Computed values

DD-RSH-CAM gives a neutral missing Sn atom in Cu2 O4 Sn1 Zn1 (space group C2/m) (calculated in a cell of 32 atoms) a theoretical energy gap between occupied and unoccupied states of 0.346 eV, a net spin magnetization integrated over the cell of 4 μB and a largest on-site spin moment of 0.701 μB.

HSE06 gives an As dopant on a S site (site 5 of 6) in Na1 P2 S6 Sb1 (space group P2_1) (1 in every 24 substituted) a theoretical energy gap between occupied and unoccupied states of 1.590 eV, a net spin magnetization integrated over the cell of 1 μB and a largest on-site spin moment of 0.381 μB.

DD-RSH-CAM predicts that a F dopant on an O site (site 1 of 3) in B2 Cu1 O6 Sn1 (space group P-1) (1 in every 18 substituted) has a theoretical energy gap between occupied and unoccupied states of 2.668 eV, a net spin magnetization integrated over the cell of 2 μB and a largest on-site spin moment of 0.915 μB.

SG4 predicts that a Ga dopant on a Sn site (site 3 of 4) in C1 Ge7 Si4 Sn4 (space group Cm) (doped with 25% gallium) has a theoretical energy gap between occupied and unoccupied states of 0.000 eV.

mBEEF predicts that a Zn dopant on a Cd site in Cd1 In1 Sb1 Se1 (space group R3m) (1 in every 7 substituted) has a theoretical energy gap between occupied and unoccupied states of 0.085 eV.

HSE06 predicts that a Te dopant on an As site in As1 Ga6 N2 P3 (space group P3m1) (1 in every 4 substituted) has a theoretical energy gap between occupied and unoccupied states of 0.000 eV.

r2SCAN gives a neutral Ge vacancy in SnGeSi (space group I-4m2) (30-atom cell) a theoretical energy gap between occupied and unoccupied states of 0.000 eV.

rev-vdW-DF2 gives a neutral Sb-on-Ga antisite defect (site 4 of 4) in ordered Ga0.8Al0.2P0.2Sb0.8 (space group Imm2) (calculated in a cell of 30 atoms) a theoretical energy gap between occupied and unoccupied states of 0.081 eV.

PBEsol+D3(BJ) gives a neutral Zn-on-Hg antisite in HgZn3STe3 (space group Amm2) (32-atom cell) a theoretical energy gap between occupied and unoccupied states of 0.144 eV.

HISS predicts that Mn substituting for Si in BaSi2 (space group P4332) (1 in 16) has a theoretical energy gap between occupied and unoccupied states of 0.173 eV and a largest on-site spin moment of 4.464 μB.

vdW-DF-cx predicts that a neutral Hf-on-Pd antisite defect in Hf2 Pd4 Si4 Zr1 (space group C2/m) (calculated in a cell of 33 atoms) has a theoretical energy gap between occupied and unoccupied states of 0.000 eV.

LDA gives Si substituting for Ge in Cu2CdGeSe2Te2 (space group C2) (1 in 4) a theoretical energy gap between occupied and unoccupied states of 0.000 eV.

GAM predicts that C1 Ge2 Si7 (space group Imm2) has a theoretical energy gap between occupied and unoccupied states of 0.186 eV.

HSE06 gives a neutral missing Y atom (site 1 of 3) in As8 Sc3 Y5 (space group R-3m) (calculated in a cell of 32 atoms) a theoretical energy gap between occupied and unoccupied states of 0.000 eV.

M08-SO predicts that a P dopant on a Se site (next to 1 As and 1 Se) in As2 Se5 (space group Fdd2) (1 in every 20 substituted) has a theoretical energy gap between occupied and unoccupied states of 3.516 eV.

PBEsol gives neutral interstitial Cu in Cu3 O4 Sr1 (space group Cmmm) (calculated in a cell of 32 atoms) a theoretical energy gap between occupied and unoccupied states of 0.000 eV.

HSE06 gives a neutral W-on-Se antisite defect in ordered W0.75Mo0.25S1.5Se0.5 (space group P-6m2) (calculated in a cell of 36 atoms) (remark: doubtful: the run may have ended in a false, metastable or unconverged electronic or spin state) a theoretical energy gap between occupied and unoccupied states of 0.000 eV, a net spin magnetization integrated over the cell of 0.500 μB and a largest on-site spin moment of 0.189 μB.

HSE06 predicts that a S dopant on a Cl site in Br1 Cd1 Cl2 Cs1 (space group P4/mmm) (1 in every 12 substituted) has a theoretical energy gap between occupied and unoccupied states of 1.958 eV, a net spin magnetization integrated over the cell of 1 μB and a largest on-site spin moment of 0.718 μB.

N12 gives ordered In0.2Ga0.8As0.2Sb0.8 (space group Cm) (remark: doubtful: the k-points may have missed a band edge, or a crossing of bands) a theoretical energy gap between occupied and unoccupied states of 0.108 eV.

HSE06 predicts that a Co dopant on a Sn site in cubic BaSnO3 (space group Pm-3m) (1 in every 8 substituted) has a theoretical energy gap between occupied and unoccupied states of 1.700 eV, a net spin magnetization integrated over the cell of 5 μB and a largest on-site spin moment of 3.394 μB.

PBEsol gives a neutral H interstitial in Au1 Mn1 O3 (space group P2_1/m) (calculated in a cell of 30 atoms) (remark: not the ground state; doubtful: it relaxed to a cell whose proportions differ from the given one's by over 8%) a theoretical energy gap between occupied and unoccupied states of 0.000 eV.

HSE06 predicts that a Mn dopant on an In site in In1 N1 (doped with 12.5% manganese) (remark: doubtful: the run may have ended in a false, metastable or unconverged electronic or spin state) has a theoretical energy gap between occupied and unoccupied states of 0.000 eV and a largest on-site spin moment of 3.776 μB.

MS0 predicts that a Cd dopant on an In site (next to 2 P and 2 Sb) in ordered In0.4Ga0.6P0.4Sb0.6 (space group Cm) (1 in every 6 substituted) has a theoretical energy gap between occupied and unoccupied states of 0.000 eV.

HSE06 predicts that Co substituting for Cr in Tl2Cr2PbO8 (space group R-3m) (1 in 4) has a theoretical energy gap between occupied and unoccupied states of 0.000 eV.